{"compound": "NiAl", "space_group": "Pm-3m, no. 221", "system": "hafnium diffusion via vacancies, initial configuration Hf on Ni site plus V(Ni), ground-state pair has Hf shifted to the Al site", "method": "optB86b-vdW on r2SCAN geometries", "remark": "not checked against measurements; the host rearranges differently round the pair and the lone vacancy", "solute-vacancy binding energy (positive if they attract) [eV]": 0.31}